Calculations on P₂S₇ (P1̄) with r²SCAN+rVV10 yield an electron density of states mass of 2.3 m_e, an effective density of conduction states at 300 K of 8.8e+19 per cm³, a distance to the next conduction band of 0.10 eV, a hole mass of 2.1 m_e, a hole density of states mass of 3.4 m_e and an effective density of valence states at 300 K of 1.6e+20 per cm³.
Calculations on Sr₃Na₃Sb₂P (P6̄2m) with r²SCAN+rVV10 yield an electron density of states mass of 0.53 m_e, an effective density of conduction states at 300 K of 9.8e+18 per cm³, a distance to the next conduction band of 0.14 eV, a hole mass of 0.38 m_e, a hole density of states mass of 0.72 m_e and an effective density of valence states at 300 K of 1.5e+19 per cm³.
Calculations on TlGaI4 (P21/c) with r²SCAN+rVV10 yield an electron density of states mass of 2.7 m_e, an effective density of conduction states at 300 K of 1.1e+20 per cm³, a distance to the next conduction band of 0.05 eV, a hole mass of 2.9 m_e, a hole density of states mass of 3.9 m_e and an effective density of valence states at 300 K of 1.9e+20 per cm³.
Calculations on AuFr₃S₂ (R3̄c) with r²SCAN+rVV10 yield an electron density of states mass of 0.45 m_e, an effective density of conduction states at 300 K of 7.5e+18 per cm³, a distance to the next conduction band of 1.04 eV, a hole mass of 2.1 m_e, a hole density of states mass of 3.0 m_e and an effective density of valence states at 300 K of 1.3e+20 per cm³.
Calculations on TlPuO₆Se (P1) with r2SCAN yield an electron density of states mass of 14 m_e, an effective density of conduction states at 300 K of 1.3e+21 per cm³, a distance to the next conduction band of its spin of 0.02 eV, a distance to the conduction bottom of the other spin of 0.15 eV, a hole mass of 2.4 m_e and a hole density of states mass of 3.1 m_e.
Calculations on PdGdKO₃ (C2/m) with r2SCAN yield an electron density of states mass of 3.4 m_e, an effective density of conduction states at 300 K of 1.6e+20 per cm³, a distance to the next conduction band of its spin of 0.13 eV, a hole mass of 2.5 m_e, a hole density of states mass of 10 m_e and an effective density of valence states at 300 K of 8.1e+20 per cm³.
With r²SCAN+rVV10, we obtain for Fr2SeO3 (P-3m1) an electron density of states mass of 5.1 m_e, an effective density of conduction states at 300 K of 2.9e+20 per cm³, a distance to the next conduction band of 0.20 eV, a hole mass of 2.7 m_e, a hole density of states mass of 5.1 m_e and an effective density of valence states at 300 K of 2.9e+20 per cm³.
Calculations on Yb₃P₆O₆N₈ (P3̄) with r2SCAN yield an electron density of states mass of 0.62 m_e, an effective density of conduction states at 300 K of 1.2e+19 per cm³, a distance to the next conduction band of 1.02 eV, a hole density of states mass of 37 m_e, an effective density of valence states at 300 K of 5.7e+21 per cm³ and a distance to the next valence band of 0.03 eV.
With r²SCAN+rVV10, we obtain for VNa₃Se₄ (P4̄3m) an electron density of states mass of 5.6 m_e, an effective density of conduction states at 300 K of 3.3e+20 per cm³, a distance to the next conduction band of 0.00 eV, a hole mass of 4.3 m_e, a hole density of states mass of 8.0 m_e and an effective density of valence states at 300 K of 5.7e+20 per cm³.
With r2SCAN, we obtain for Sn₂BaO₃ (C2/c) an electron density of states mass of 2.6 m_e, an effective density of conduction states at 300 K of 1e+20 per cm³, a distance to the next conduction band of 0.80 eV, a hole mass of 0.76 m_e, a hole density of states mass of 1.9 m_e and an effective density of valence states at 300 K of 6.5e+19 per cm³.
With r²SCAN+U+rVV10, we obtain for hexagonal rubidium trichloromanganate an electron density of states mass of 9.1 m_e, an effective density of conduction states at 300 K of 6.8e+20 per cm³, a distance to the next conduction band of its spin of 0.00 eV, a hole mass of 6.0 m_e, a hole density of states mass of 12 m_e and an effective density of valence states at 300 K of 1.1e+21 per cm³.
With r2SCAN, we obtain for NdBa₂SbO₆ (Fm3̄m) an electron density of states mass of 0.39 m_e, an effective density of conduction states at 300 K of 6.2e+18 per cm³, a distance to the next conduction band of 0.19 eV, a hole mass of 2.5 m_e, a hole density of states mass of 7.9 m_e and an effective density of valence states at 300 K of 5.6e+20 per cm³.